Simulation summary

Calculations on GaGe3C3N (space group Pm) with PET-OMAD-S (machine-learned potential) yield a ΘD (elastic) of 687.6 K.
With PET-OMat-S (machine-learned potential), we obtain for Mn2IrPtSn2 (space group P-4m2) a ΘD (elastic) of 188.1 K.
Calculations on Hf3TiO8 (space group Immm) with PBEsol yield a ΘD (elastic) of 513.4 K.
Calculations on AgAu3Sn (space group Cm) with PET-OMat-S (machine-learned potential) yield a ΘD (elastic) of 124.1 K.
With PBEsol, we obtain for Sr2AgZn (space group P4/mmm) a ΘD (elastic) of 206.3 K.
With EAM (force field), we obtain for Pd2Ni3 (space group Pm) a ΘD (elastic) of 298.9 K.
With r2SCAN, we obtain for Ca4Ir4Ru3Au (space group P2/m) a ΘD (elastic) of 268.4 K.
Calculations on ScHfIr2 (space group I4/mmm) with PBEsol yield a ΘD (elastic) of 288.6 K.
With PBEsol, we obtain for Zr4CO (space group P2/m) a ΘD (elastic) of 363.2 K.
With PET-OMat-S (machine-learned potential), we obtain for Ag4Ni5 (space group C2/m) a ΘD (elastic) of 266.4 K.
With PBEsol, we obtain for Sr2CuGe2 (space group C2/m) a ΘD (elastic) of 266.1 K.
Calculations on HfZrO (space group P3m1) with PBEsol yield a ΘD (elastic) of 415.2 K.
Calculations on RhAuCu2 (space group P4/mmm) with PBEsol yield a ΘD (elastic) of 280.1 K.
Calculations on Be2Ge2PAs3 (space group C2) with GAM yield a ΘD (elastic) of 431.6 K.
With EAM (force field), we obtain for Mo2WPt6Ni3 (space group Cmmm) a ΘD (elastic) of 214.3 K.
Calculations on LaCo2Ga5 (space group Immm) with PBEsol yield a ΘD (elastic) of 329.2 K.